DFT results

## COTe (R3m)
HSE06+D3(BJ) results
formation energy per atom: 0.0 eV atom⁻¹

## Zr3GaC (Pm-3m)
MS-B86bl results
formation energy per atom: -0.6 eV atom⁻¹

## ordered Zr<sub>2</sub>Te<sub>2.5</sub>S<sub>0.5</sub> (C2/m)
hybrid DFT (HSE06) results
remark: doubtful: it includes the strain energy of another functional's geometry
formation energy per atom: -1.2 eV atom⁻¹

## Sr3TiAl2O9 (P-3m1)
DFT (r2SCAN) results
formation energy per atom: -3.1 eV atom⁻¹

## Ta4Pt5 (I4/mmm)
SCAN results
remark: doubtful: it includes the strain energy of another functional's geometry
formation energy per atom: -0.6 eV atom⁻¹

## Sn<sub>4</sub>PtNiFe<sub>2</sub>Ta<sub>4</sub> (I-4)
MACE-MPA-0 (machine-learned potential) results
formation energy per atom: -0.2 eV atom⁻¹

## Rb2CsRhF6 (Fm-3m)
hybrid DFT (HSE06) results
formation energy per atom: -2.5 eV atom⁻¹

## Pt2Fe5Pd3 (P2/m)
SevenNet-l3i5 (machine-learned potential) results
formation energy per atom: -0.2 eV atom⁻¹

## Sn3Si3C4Ge2 (Pmm2)
DFT (r2SCAN) results
formation energy per atom: 0.3 eV atom⁻¹

## In<sub>3</sub>La<sub>6</sub>PSe<sub>2</sub> (C2/m)
hybrid DFT (HSE06) results
formation energy per atom: -1.3 eV atom⁻¹

## AgKC<sub>2</sub>N<sub>2</sub> (R-3m)
hybrid DFT (HSE06) results
formation energy per atom: 0.0 eV atom⁻¹
experiment: AgKC2N2 (P-31c): formation enthalpy = -16.3 kJ/mol (298.15 K)

## AlIr<sub>2</sub>Ca<sub>2</sub> (Immm)
r2SCAN+rVV10 results
remark: doubtful: it includes the strain energy of another functional's geometry
formation energy per atom: -0.7 eV atom⁻¹

## MoVB (Cmcm)
DFT (PBEsol) results
formation energy per atom: -0.5 eV atom⁻¹

## silver aluminum selenide (AgAlSe<sub>2</sub>) (P3m1)
DFT (LDA) results
remark: doubtful: it includes the strain energy of another functional's geometry
formation energy per atom: -0.5 eV atom⁻¹

## Ti<sub>2</sub>MoSSe<sub>5</sub> (P3m1)
r2SCAN+rVV10 results
formation energy per atom: -1.1 eV atom⁻¹

## Hg<sub>3</sub>PbTe<sub>4</sub> (R3m)
DFT (PBEsol) results
formation energy per atom: -0.1 eV atom⁻¹

## Ti3NbCo4 (R-3m)
PET-OMat-S (machine-learned potential) results
formation energy per atom: -0.3 eV atom⁻¹

## C18H12N2O2 (C2)
rVV10 results
formation energy per atom: -0.1 eV atom⁻¹

## CoTaZrSi<sub>2</sub> (I-4m2)
DFT (LDA) results
remark: doubtful: it includes the strain energy of another functional's geometry
formation energy per atom: -0.5 eV atom⁻¹

## Zn<sub>2</sub>Ba<sub>2</sub>Ge (C2/c)
PET-OMAD-S (machine-learned potential) results
remark: doubtful: it relaxed to a cell whose proportions differ from the given one's by over 8%
formation energy per atom: -0.3 eV atom⁻¹

## CuIrSc<sub>2</sub> (Fm-3m)
PET-OMAD-S (machine-learned potential) results
formation energy per atom: -0.7 eV atom⁻¹

## MnPt<sub>4</sub>Al<sub>5</sub> (P4/mmm)
BEEF-vdW results
remark: doubtful: it includes the strain energy of another functional's geometry
formation energy per atom: -0.8 eV atom⁻¹

## Zn<sub>6</sub>STe<sub>5</sub> (C2/m)
DFT (PBEsol) results
formation energy per atom: -0.2 eV atom⁻¹

## CrSrO<sub>2</sub> (P4/mmm)
hybrid DFT (HSE06) results
remark: not the ground state; doubtful: it includes the strain energy of another functional's geometry
formation energy per atom: -2.4 eV atom⁻¹